Calculated properties

r²SCAN+SOC gives BaCa2Mg (space group C2/m) a density of states within about 0.4 eV of the Fermi level of 1.052 states/eV per atom.
BEEF-vdW predicts that δ′-dititanium nitride (space group I4_1/amd) has a density of states within about 0.4 eV of the Fermi level of 0.508 states/eV per atom.
AM05 gives Sc2GeTe (space group R-3m) a density of states within about 0.4 eV of the Fermi level of 0.236 states/eV per atom.
r2SCAN meta-GGA predicts that a palladium dopant on a gold site (Pd_Au) in MgYAuCu (space group F-43m) (1 in every 8 substituted) has a density of states within about 0.4 eV of the Fermi level of 0.568 states/eV per atom.
optPBE-vdW gives Pt9Zn2In (space group P4/mmm) a density of states within about 0.4 eV of the Fermi level of 0.772 states/eV per atom.
optB88-vdW predicts that Cu substituting for Ir in Sr2Ca6Ir (space group Fm-3m) (1 in 4) has a density of states within about 0.4 eV of the Fermi level of 0.944 states/eV per atom.
DFT (PBEsol) gives Cu substituting for Si in HfNi2Si2 (space group I4/mmm) (1 in 10) a density of states within about 0.4 eV of the Fermi level of 0.609 states/eV per atom.
r2SCAN meta-GGA predicts that a neutral interstitial oxygen atom (O_i) in MgTiPd14 (space group P4/mmm) (32-atom simulation cell) has a density of states within about 0.4 eV of the Fermi level of 1.011 states/eV per atom.
r2SCAN meta-GGA predicts that a palladium dopant on a titanium site (Pd_Ti) in beta-Ti3Au (space group Pm-3n) (1 in every 24 substituted) has a density of states within about 0.4 eV of the Fermi level of 0.954 states/eV per atom.
DFT (PBEsol) gives a neutral vacancy on the zinc sublattice (V_Zn) (8-fold site) in MgY3Zn4 (space group R-3m) (32-atom simulation cell) a density of states within about 0.4 eV of the Fermi level of 0.694 states/eV per atom.
DFT (PBEsol) predicts that a tin dopant on an arsenic site (Sn_As) in UAsSb (space group P4/nmm) (1 in every 8 substituted) has a density of states within about 0.4 eV of the Fermi level of 1.995 states/eV per atom, a spin polarisation near the Fermi level of 2.53 %, a net spin moment of the cell of 0.650 μB and a largest spin moment on one atom of 1.675 μB.
rev-vdW-DF2 gives a tungsten dopant on a tantalum site (W_Ta) in TaNb2Ru5 (space group Pbam) (1 in every 4 substituted) a density of states within about 0.4 eV of the Fermi level of 0.551 states/eV per atom.
r2SCAN meta-GGA predicts that a neutral Ni vacancy (site 1 of 4) in La3ScNi8 (space group Cm) (36-atom cell) has a density of states within about 0.4 eV of the Fermi level of 0.672 states/eV per atom.
r²SCAN+SOC gives a barium dopant on a lanthanum site (Ba_La) (site 4 of 4) in La4Au3Ag (space group Pm) (1 in every 16 substituted) a density of states within about 0.4 eV of the Fermi level of 0.815 states/eV per atom.
r²SCAN+rVV10 gives Ta3B4 (space group Immm) a density of states within about 0.4 eV of the Fermi level of 0.260 states/eV per atom.
vdW-DF2 gives La2CuSn4 (space group Pm) a density of states within about 0.4 eV of the Fermi level of 0.354 states/eV per atom.
DFT (PBEsol) gives CuAsSe (space group Pnma) a density of states within about 0.4 eV of the Fermi level of 0.163 states/eV per atom.
DFT-LDA gives neutral antisite palladium on the germanium sublattice (Pd_Ge) in BaPd2Ge (space group P6_3/mmc) (32-atom simulation cell) a density of states within about 0.4 eV of the Fermi level of 0.529 states/eV per atom.
DFT (PBEsol) predicts that a neutral Sr vacancy in Sr2AgCu3Sb4 (space group P-4m2) (40-atom cell) has a density of states within about 0.4 eV of the Fermi level of 0.338 states/eV per atom.
r²SCAN+SOC predicts that Nb substituting for Mo in MoP (space group P3m1) (1 in 18) has a density of states within about 0.4 eV of the Fermi level of 0.406 states/eV per atom.
r2SCAN meta-GGA predicts that Zr6In4AlGa (space group I4/mmm) has a density of states within about 0.4 eV of the Fermi level of 0.625 states/eV per atom, a shear modulus (Hill average) of 55.19 GPa, a Young's modulus (Hill average) of 140.4 GPa, an energy of mixing from Zr3In2Al and Zr3In2Ga in the P4/mmm structure of 3.025 meV/atom, a Poisson's ratio (Hill average) of 0.272 and a longitudinal speed of sound in a polycrystal of 4.919 km/s.
DFT-LDA gives RuGa (space group P4/mmm) ((001) biaxial strain, ε∥ = -1.5%) a density of states within about 0.4 eV of the Fermi level of 0.807 states/eV per atom.
DFT (PBEsol) predicts that Ti2W3N5 (space group P-6m2) has a density of states within about 0.4 eV of the Fermi level of 0.315 states/eV per atom.
BEEF-vdW predicts that In4Ga3As2Sb5 (space group P1) has a density of states within about 0.4 eV of the Fermi level of 0.517 states/eV per atom.
AM05 predicts that Pt7Ag5 (space group C2/m) has a density of states within about 0.4 eV of the Fermi level of 0.674 states/eV per atom.
HISS predicts that a neutral vacancy on the phosphorus sublattice (V_P) (6-fold site) in MgCr6P4 (space group P-6m2) (33-atom simulation cell) (remark: doubtful: the cells may be in different spin or electronic states, so their differences needn't come from the stated change) has a density of states within about 0.4 eV of the Fermi level of 0.240 states/eV per atom, a spin polarisation near the Fermi level of -16.76 %, a net spin moment of the cell of 41.43 μB and a largest spin moment on one atom of 2.969 μB.
r2SCAN meta-GGA predicts that a lutetium dopant on a rhodium site (Lu_Rh) in A15 Cr3Rh (Lu doping level: 25%) has a density of states within about 0.4 eV of the Fermi level of 1.111 states/eV per atom.
r2SCAN meta-GGA gives ScPt3Al2 (space group P6_3/mmc) a density of states within about 0.4 eV of the Fermi level of 0.265 states/eV per atom.
BEEF-vdW predicts that HfTaW2C4 (space group P-1) has a density of states within about 0.4 eV of the Fermi level of 0.248 states/eV per atom.
optB86b-vdW gives a carbon dopant on a nitrogen site (C_N) (site 5 of 8) in W2Mo5CrN8 (space group P3m1) (C doping level: 12.5%) a density of states within about 0.4 eV of the Fermi level of 0.456 states/eV per atom.
MS1 predicts that a calcium dopant on a strontium site (Ca_Sr) in BaSr2Pd (space group Cmcm) (1 in every 12 substituted) has a density of states within about 0.4 eV of the Fermi level of 0.780 states/eV per atom.
HSE06+D3(BJ) gives a neutral vacancy on the tantalum sublattice (V_Ta) in TaSn3S2Se6 (space group P3m1) (48-atom simulation cell) a density of states within about 0.4 eV of the Fermi level of 0.157 states/eV per atom.